Simulation summary

When the first transition state in the aqueous oxidation of the Si-Ge bond of Si(GeH3)(OH)2-GeH3 (a cluster model of SiGe) by H2SO5 (3 further explicit waters, etchant at 1 mol/L, its parts already together, multistep oxidation; at this point: Si-O forms and H transfer) is calculated with ωB97M-V/SMD//B3LYP-D4, the Wiberg bond order between the central Si and the leaving Ge is 0.92, the intrinsic atomic orbital partial charge on the central silicon atom is 1.09 e, the intrinsic atomic orbital (IAO) charge of the departing germanium is 0.19 e and the Wiberg bond order of the Si–O bond being formed is 0.18.

When the first transition state in the aqueous oxidation of the Si-Ge bond of SiH2-Ge on an edge of a ten-atom cage cut from silicon and capped with H, as on a (100) face, with Si elsewhere (a cluster model of SiGe) by HO2⁻ (3 further explicit waters, etchant at 1 mol/L, multistep oxidation; at this point: Si-O forms) is calculated with ωB97M-V/SMD//B3LYP-D4, the Wiberg bond order between the central Si and the leaving Ge is 0.96, the intrinsic atomic orbital partial charge on the central silicon atom is 0.38 e, the intrinsic atomic orbital (IAO) charge of the departing germanium is -0.08 e and the Wiberg bond order of the Si–O bond being formed is 0.19.